First-principles data

cubic Fe13Ge3 (space group Pm-3m, No. 221)
functional: PBEsol+DMFT
maximum long-time d-shell magnetic moment in the paramagnetic phase: 2.417 μB
largest instantaneous d-shell moment m_inst: 2.649 μB

monoclinic ZrVO4 (space group P2/c, No. 13), neutral Cu_i, 24-atom simulation cell
functional: PBEsol
electronic density of states near the Fermi level (within about 0.4 eV): 0.361 states/eV per atom
electron spin polarization in an energy window around EF: 97.28 %
total magnetization of the cell: 5 μB
maximum atom-resolved spin moment: 1.111 μB

tetragonal Mg5AgZn2 (space group I4/mcm, No. 140)
functional: r2SCAN
electronic density of states near the Fermi level (within about 0.4 eV): 0.284 states/eV per atom

V2WMo2 (space group R-3m), (0001) surface, 8.9 Å film
functional: HSE06
remark: doubtful: it includes the strain energy of another functional's geometry
surface formation energy: 3.3 J/m^2

tetragonal La4Cu2O (space group I4/mmm, No. 139), (1 0 0) surface, film 4.9 angstroms in thickness
functional: BLYP
workfunction: 1.2 eV

Au2Ag8Zn, slab model of the (001) surface, slab thickness of about 12 Å, indexed in the ordered cell, Ag atoms nearest the surface replaced with Mg
functional: PBEsol
workfunction: 3.7 eV

MnPtCuAl, slab model of the (110) surface, approximately 11 Å thick, with Cd on the outermost Al sites
functional: PBEsol
electronic density of states near the Fermi level (within about 0.2 eV): 0.492 states/eV per atom
electron spin polarization in an energy window around EF: -11.94 %
maximum atom-resolved spin moment: 3.825 μB

SrMg2PtGe (space group I4mm), neutral Ge vacancy, 25-atom cell, from the pure elements
functional: PBEsol
formation enthalpy: 1.5 eV

Heusler Co2MnGa (space group Fm-3m), Bi substituting for Co, 1 in 16
functional: r²SCAN+rVV10
substitutional energy: 2.6 eV

cubic Fe2CoSn (space group F-43m, No. 216), Pb_Sn, 1 in every 8 substituted
functional: MACE-MPA-0 (machine-learned potential)
substitutional energy: 1.4 eV

InGa3Al2N6 (space group Pmm2)
functional: PBEsol0
theoretical largest energy gap near the Fermi level: 3.473 eV
theoretical ε(lowest unoccupied) − ε(highest occupied): 3.473 eV

rhombohedral AgNi2AsO6 (space group R3, No. 146), neutral V_As, 40-atom cell, chemical potentials of the pure elements
functional: MS1
remark: doubtful: it includes the strain energy of another functional's geometry
formation enthalpy: 6.9 eV